First-principles data

| crystal | space group | functional | result |
|---|---|---|---|
| Y8SiSe4S3 | R-3m | DFT (r2SCAN) | ω_p 3.60 eV; v_F,rms 5.60 ×10⁵ m/s; interconnect figure of merit ρλ 23.1 ×10⁻¹⁶ Ω m²; ħω_p,min 3.05 eV; highest plasma frequency ω_p in any direction 3.85 eV; ρ_0λ along the best axis 20.3 ×10⁻¹⁶ Ω m² |
| Cr2MnRh6 | C2/m, monoclinic | DFT (r2SCAN) | ω_p 2.96 eV; v_F,rms 2.34 ×10⁵ m/s; interconnect figure of merit ρλ 14.6 ×10⁻¹⁶ Ω m²; ħω_p,min 2.45 eV; highest plasma frequency ω_p in any direction 3.51 eV; ρ_0λ along the best axis 10.5 ×10⁻¹⁶ Ω m² |
| Mg2Ni21P6 | Fm-3m, cubic | DFT (r2SCAN) | ω_p 2.18 eV; v_F,rms 2.19 ×10⁵ m/s; interconnect figure of merit ρλ 25.3 ×10⁻¹⁶ Ω m² |
| Sn3SbTe2 | I4mm, tetragonal | r2SCAN+rVV10 | ω_p 4.02 eV; v_F,rms 7.55 ×10⁵ m/s; interconnect figure of merit ρλ 25.0 ×10⁻¹⁶ Ω m²; ħω_p,min 3.01 eV; highest plasma frequency ω_p in any direction 4.44 eV; ρ_0λ along the best axis 21.2 ×10⁻¹⁶ Ω m² |
| Pd7Cu4Au | P-3m1, trigonal | DFT (r2SCAN) | ω_p 3.71 eV; v_F,rms 3.30 ×10⁵ m/s; interconnect figure of merit ρλ 14.0 ×10⁻¹⁶ Ω m²; ħω_p,min 3.49 eV; highest plasma frequency ω_p in any direction 4.12 eV; ρ_0λ along the best axis 11.8 ×10⁻¹⁶ Ω m² |
| Sc3PtAuIn3 | P-6 | DFT (r2SCAN) | ω_p 4.12 eV; v_F,rms 5.05 ×10⁵ m/s; interconnect figure of merit ρλ 15.6 ×10⁻¹⁶ Ω m²; ħω_p,min 3.00 eV; highest plasma frequency ω_p in any direction 5.73 eV; ρ_0λ along the best axis 8.80 ×10⁻¹⁶ Ω m² |
| YPtSn3 | I4mm, tetragonal | DFT (r2SCAN) | ω_p 4.08 eV; v_F,rms 8.37 ×10⁵ m/s; interconnect figure of merit ρλ 25.1 ×10⁻¹⁶ Ω m²; ħω_p,min 2.33 eV; highest plasma frequency ω_p in any direction 4.72 eV; ρ_0λ along the best axis 18.9 ×10⁻¹⁶ Ω m² |
| LaPt2SnSi | P4/nmm, tetragonal | DFT (r2SCAN) | ω_p 4.69 eV; v_F,rms 5.53 ×10⁵ m/s; interconnect figure of merit ρλ 13.2 ×10⁻¹⁶ Ω m²; ħω_p,min 3.47 eV; highest plasma frequency ω_p in any direction 5.19 eV; ρ_0λ along the best axis 10.8 ×10⁻¹⁶ Ω m² |